When Hf1 K2 Ni2 Se4 (P-1) is calculated with r2SCAN, the electron density-of-states effective mass is 0.82 m0, the effective density of states in the conduction band at 300 K is 1.9e+19 cm⁻³, the E(next same-spin CB) − E(lowest CB) is 0.19 eV, the hole effective mass is 0.74 m0, the density of states effective mass of holes is 2.5 m0 and the valence band effective density of states N<sub>v</sub> at 300 K is 1e+20 cm⁻³.

When SrGa2Ge2O8 (P21/c) is calculated with r2SCAN, the electron density-of-states effective mass is 0.41 m0, the effective density of states in the conduction band at 300 K is 6.6e+18 cm⁻³, the energy separation between the two lowest conduction bands is 1.73 eV, the hole effective mass is 9.7 m0, the density of states effective mass of holes is 7.0 m0 and the valence band effective density of states N<sub>v</sub> at 300 K is 4.6e+20 cm⁻³.